{"compound": "NbGaCa2N4", "space_group": "#82", "method": "r2SCAN", "modulus of elasticity in shear [GPa]": 31, "elastic modulus [GPa]": 85}
{"compound": "GaGe3Sb", "space_group": "#74", "method": "r2SCAN+rVV10", "modulus of elasticity in shear [GPa]": 40, "elastic modulus [GPa]": 98}
{"compound": "Sn2Ba", "space_group": "#164", "method": "PBEsol", "modulus of elasticity in shear [GPa]": 20, "elastic modulus [GPa]": 52}
{"compound": "Cu3PtPdNi3", "space_group": "#99", "method": "LDA", "modulus of elasticity in shear [GPa]": 83, "elastic modulus [GPa]": 221}
{"compound": "FeMgCuO4", "space_group": "#74", "method": "r2SCAN+U", "modulus of elasticity in shear [GPa]": 68, "elastic modulus [GPa]": 181}
{"compound": "Ta36Os8C35", "space_group": "P-3", "system": "no spin", "method": "r2SCAN", "modulus of elasticity in shear [GPa]": 175, "elastic modulus [GPa]": 447}
{"compound": "Fe8ScLuB2", "space_group": "#191", "method": "r2SCAN", "modulus of elasticity in shear [GPa]": 91, "elastic modulus [GPa]": 231}
{"compound": "Ti3N3Te", "space_group": "#123", "system": "no spin", "method": "r2SCAN", "modulus of elasticity in shear [GPa]": 99.2, "elastic modulus [GPa]": 244}
{"compound": "Nb6Mn6ZnGaSi4", "space_group": "Pmm2", "method": "r2SCAN", "modulus of elasticity in shear [GPa]": 94, "elastic modulus [GPa]": 235}
{"compound": "Mn5Mo3Zr2Hf2", "space_group": "#187", "method": "r2SCAN", "modulus of elasticity in shear [GPa]": 69, "elastic modulus [GPa]": 173}
{"compound": "Pd3Te2", "space_group": "#113", "method": "r2SCAN", "modulus of elasticity in shear [GPa]": 22, "elastic modulus [GPa]": 60}
{"compound": "BeMgH4", "space_group": "#63", "method": "r2SCAN", "modulus of elasticity in shear [GPa]": 31, "elastic modulus [GPa]": 72}
{"compound": "RuCo4Y4CaC5", "space_group": "#84", "method": "r2SCAN", "modulus of elasticity in shear [GPa]": 64, "elastic modulus [GPa]": 165}
{"compound": "Cr3Y2Ge", "space_group": "#5", "method": "r2SCAN", "modulus of elasticity in shear [GPa]": 42, "elastic modulus [GPa]": 106}
{"compound": "Zr2FeNi", "space_group": "Pmma", "method": "r2SCAN", "modulus of elasticity in shear [GPa]": 29, "elastic modulus [GPa]": 81}
{"compound": "YV2O5", "space_group": "P21/c", "method": "r2SCAN+U", "modulus of elasticity in shear [GPa]": 80, "elastic modulus [GPa]": 208}
{"compound": "NiTaP", "space_group": "#189", "method": "r2SCAN", "modulus of elasticity in shear [GPa]": 94, "elastic modulus [GPa]": 249}
{"compound": "Fe4Ti3Ge", "space_group": "#229", "method": "r2SCAN", "modulus of elasticity in shear [GPa]": 131, "elastic modulus [GPa]": 327}
{"compound": "CdBiLiGeTe4", "space_group": "#47", "method": "r2SCAN+rVV10", "modulus of elasticity in shear [GPa]": 30, "elastic modulus [GPa]": 75}
{"compound": "B6O", "space_group": "R-3m", "method": "PBEsol", "modulus of elasticity in shear [GPa]": 207, "elastic modulus [GPa]": 479, "measured": "shear modulus = 204 GPa (isotropic average), Young's modulus = 459 GPa (ceramic, 298 K, with <1% B2O3, extrapolated to zero porosity)"}
{"compound": "MoZr2N3", "space_group": "#63", "method": "r2SCAN", "modulus of elasticity in shear [GPa]": 170, "elastic modulus [GPa]": 424}
{"compound": "Be4Cr2WB4", "space_group": "#139", "method": "r2SCAN", "modulus of elasticity in shear [GPa]": 195, "elastic modulus [GPa]": 444}
{"compound": "HfCo2Si", "space_group": "#225", "method": "r2SCAN", "modulus of elasticity in shear [GPa]": 90, "elastic modulus [GPa]": 236}
{"compound": "TiGeO4", "space_group": "#65", "method": "r2SCAN", "modulus of elasticity in shear [GPa]": 134, "elastic modulus [GPa]": 338}